dissociation of adsorbed CH3OH into adsorbed CH3O and H on PF3-precovered Ru(0001) (2.9 PF3 per nm²), supercell area of 1.02 nm² | optB88-vdW//rev-vdW-DF2 (remark: not checked against measurements) | reaction energy relative to isolated adsorbed species, without coadsorbate interactions: -0.48 eV
Al7 In1 N8 (space group #8), In-site Ce (Ce_In), alloy with ordered site occupancies | HSE06 | d_min(Ce–N), q = +1: 2.13 Å | off-center displacement of Ce (charge state +1): 0.05 Å | d_min(Ce–N), q = 0: 2.21 Å | off-center displacement of Ce (charge state 0): 0.02 Å
amorphous In-Zn oxide (In:Zn = 1:2), O atom (bonded to 1 In and 3 Zn; 2.65 Å from the defect) at an O vacancy with one H 2.9 Å away (charge -1; as H on metal; the missing O was bonded to 4 Zn; the metals nearest to the vacant site are Zn at 1.5 Å, Zn at 1.6 Å, Zn at 1.8 Å, Zn at 2.3 Å and Zn at 3.2 Å) | LAK on r²SCAN geometries (remark: such values missed their lab check; a learned potential made the glass; it may ionize in a larger cell; metals trap two of the electrons, and in HSE06 such forms are almost never as stable as charge +1) | ¹⁷O C_Q: -2.18 MHz
cubic Y2O3 (space group Ia-3), Al on Y's site next to N on O's site, charge +2, spin 1/2, on the Y site with 6 O at a mean 2.28 Å, about C1 symmetry, nucleus: Y with 6 O at 2.19 to 2.54 Å, 3.47 Å from the atom with the most spin | DD-PBE0 on HSE06 geometries | ∫(ρ↑ − ρ↓) dV over the atom's Voronoi cell: 0.004 electrons